We ran HSE06 on r2SCAN geometries on an O atom (bonded to 2 In and 1 Ga; 3.67 Å from the defect) at interstitial H (charge +1; as a hydroxyl; nearest metals Ga at 2.5 Å, Ga at 2.7 Å, In at 2.7 Å, In at 2.7 Å and Ga at 2.8 Å) in amorphous indium gallium oxide with an atomic In:Ga ratio of 1:1 (remark: such values missed their lab check; a learned potential made the glass) and found that its C_Q (e²qQ/h) of ¹⁷O is 5.75 MHz. When an O atom (bonded to 1 Ga and 2 Zn; 2.93 Å from the defect) at an O vacancy holding one H (charge +1; as H on metal; the missing O was bonded to 2 Ga and 1 Zn; nearest metals Zn at 1.9 Å, Ga at 1.9 Å, Ga at 1.9 Å, Ga at 3.2 Å and Ga at 3.4 Å) in amorphous In-Ga-Zn oxide (In:Ga:Zn = 1:1:4) is calculated with HSE06 on r2SCAN geometries (remark: such values missed their lab check; a learned potential made the glass; the sign means little, as η is near 1), the C_Q (e²qQ/h) of ¹⁷O is -4.32 MHz. We ran HSE06 on r2SCAN geometries on an O atom (bonded to 3 In; to 4 In without the defect; 2.82 Å from the defect) at an O vacancy holding one H (charge +1; as H on metal; the missing O was bonded to 3 In; nearest metals In at 2.0 Å, In at 2.2 Å, In at 2.5 Å, In at 3.2 Å and In at 3.7 Å) in non-crystalline In<sub>2</sub>O<sub>3</sub> (remark: such values missed their lab check; a learned potential made the glass) and found that its C_Q (e²qQ/h) of ¹⁷O is 5.07 MHz. When an O atom (bonded to 2 In and 1 Ga at 1.82 to 2.15 Å) in amorphous In-Ga-Zn-O (In:Ga:Zn = 2:2:1) (defect-free, quenched sample 7) is calculated with HSE06 on r2SCAN geometries (remark: such values missed their lab check; a learned potential made the glass; the sign means little, as η is near 1), the C_Q (e²qQ/h) of ¹⁷O is 4.42 MHz. We ran LAK on r2SCAN geometries on an O atom (bonded to 1 In, 1 Ga and 2 Zn; 2.79 Å from the defect) at an O vacancy holding two H (charge +2; as one H on metal and a hydroxyl; the missing O was bonded to 1 In, 1 Ga and 2 Zn; nearest metals Zn at 1.7 Å, Ga at 2.0 Å, Zn at 2.1 Å, In at 3.0 Å and Ga at 3.4 Å) in amorphous In-Ga-Zn-O (In:Ga:Zn = 3:1:2) (remark: such values missed their lab check; a learned potential made the glass; includes a lasting rearrangement of the glass) and found that its C_Q (e²qQ/h) of ¹⁷O is -2.72 MHz. When an O atom (neighbours In at 2.11 Å (which has 4 O), In at 2.19 Å (6 O), In at 2.27 Å (6 O), In at 2.45 Å (5 O); 2.59 Å from the defect) at an O vacancy (charge +2; the missing O was bonded to 3 In; nearest metals In at 2.3 Å, In at 2.5 Å, In at 2.6 Å, In at 2.6 Å and Ga at 3.5 Å) in amorphous indium gallium oxide with an atomic In:Ga ratio of 3:1 is calculated with HSE06 on r2SCAN geometries (remark: such values missed their lab check; a learned potential made the glass), the C_Q (e²qQ/h) of ¹⁷O is -4.41 MHz and the asymmetry parameter of the nuclear quadrupole interaction is 0.45. We ran r²SCAN on an O atom (bonded to 1 In, 1 Ga and 2 Zn at 1.84 to 2.34 Å) in amorphous In-Ga-Zn-O (In:Ga:Zn = 2:1:2) (defect-free, quenched sample 3) (remark: such values missed their lab check; a learned potential made the glass) and found that its C_Q (e²qQ/h) of ¹⁷O is 3.92 MHz and its asymmetry parameter of the nuclear quadrupole interaction is 0.87. When an O atom (bonded to 3 In and 1 Zn; 3.33 Å from the defect) at an O vacancy (charge +2; the missing O was bonded to 1 In, 1 Ga and 1 Zn; nearest metals Zn at 2.3 Å, In at 2.6 Å, Ga at 2.7 Å, Zn at 3.2 Å and In at 3.4 Å) in non-crystalline InGaZnO<sub>4</sub> is calculated with LAK on r2SCAN geometries (remark: such values missed their lab check; a learned potential made the glass), the C_Q (e²qQ/h) of ¹⁷O is 4.11 MHz. We ran r2SCAN with semicore states on an O atom (bonded to 2 In, 1 Ga and 1 Zn at 1.88 to 2.33 Å) in amorphous In-Ga-Zn-O (In:Ga:Zn = 5:1:6) (defect-free, quenched sample 3) (remark: such values missed their lab check; a learned potential made the glass) and found that its C_Q (e²qQ/h) of ¹⁷O is -3.12 MHz. When an O atom (bonded to 3 Ga at 1.85 to 2.01 Å) (the lower in coupling of 2 such) in non-crystalline Ga<sub>2</sub>O<sub>3</sub> (defect-free, quenched sample 4) is calculated with HSE06 on r2SCAN geometries (remark: such values missed their lab check; a learned potential made the glass), the C_Q (e²qQ/h) of ¹⁷O is -3.03 MHz. When an O atom (bonded to 4 Zn at 1.95 to 2.04 Å) in amorphous Ga-Zn oxide (Ga:Zn = 1:5) (defect-free, quenched sample 1) is calculated with r2SCAN with semicore states (remark: such values missed their lab check; a learned potential made the glass), the C_Q (e²qQ/h) of ¹⁷O is 1.87 MHz. We ran LAK on r2SCAN geometries on an O atom (bonded to 3 In; 3.50 Å from the defect) at an O vacancy holding one H (charge +1; as H on metal; the missing O was bonded to 3 In and 1 Zn; nearest metals In at 2.0 Å, Zn at 2.5 Å, In at 2.6 Å, In at 2.8 Å and In at 3.0 Å) in amorphous indium zinc oxide with an atomic In:Zn ratio of 5:1 (remark: such values missed their lab check; a learned potential made the glass) and found that its C_Q (e²qQ/h) of ¹⁷O is 3.83 MHz. When an O atom (bonded to 1 Ga and 2 Zn; 3.34 Å from the defect) at an O vacancy (charge +2; the missing O was bonded to 1 In, 1 Ga and 2 Zn; nearest metals Zn at 2.0 Å, Zn at 2.3 Å, In at 2.6 Å, Ga at 2.9 Å and Ga at 3.2 Å) in amorphous In-Ga-Zn oxide (In:Ga:Zn = 5:1:3) is calculated with HSE06 on r2SCAN geometries (remark: such values missed their lab check; a learned potential made the glass; includes a lasting rearrangement of the glass), the C_Q (e²qQ/h) of ¹⁷O is 3.68 MHz. When an O atom (bonded to 2 In and 2 Zn; 3.34 Å from the defect) at an O vacancy (charge 0; the missing O was bonded to 2 In and 2 Zn; nearest metals Zn at 1.6 Å, In at 1.9 Å, In at 2.2 Å, Zn at 2.4 Å and In at 3.5 Å) in amorphous In-Ga-Zn-O (In:Ga:Zn = 2:1:1) is calculated with LAK on r2SCAN geometries (remark: such values missed their lab check; a learned potential made the glass), the C_Q (e²qQ/h) of ¹⁷O is 1.40 MHz. When an O atom (bonded to 1 In and 3 Zn; 2.61 Å from the defect) at an O vacancy holding two H (charge 0; as two H on metals; the missing O was bonded to 1 In, 1 Ga and 2 Zn; nearest metals Ga at 1.9 Å, Zn at 2.1 Å, Zn at 2.1 Å, In at 2.4 Å and Zn at 3.3 Å) in amorphous In-Ga-Zn-O (In:Ga:Zn = 2:1:3) is calculated with r²SCAN (remark: such values missed their lab check; a learned potential made the glass), the C_Q (e²qQ/h) of ¹⁷O is 1.58 MHz and the asymmetry parameter of the nuclear quadrupole interaction is 0.37. We ran HSE06 on r2SCAN geometries on an O atom (bonded to 1 In, 1 Ga and 2 Zn; 2.64 Å from the defect) at an O vacancy (charge 0; the missing O was bonded to 1 In, 2 Ga and 1 Zn; nearest metals In at 1.4 Å, Ga at 1.8 Å, Zn at 2.5 Å, Ga at 2.5 Å and Ga at 3.5 Å) in amorphous In-Ga-Zn-O (In:Ga:Zn = 1:2:1) (remark: such values missed their lab check; a learned potential made the glass) and found that its C_Q (e²qQ/h) of ¹⁷O is -2.89 MHz.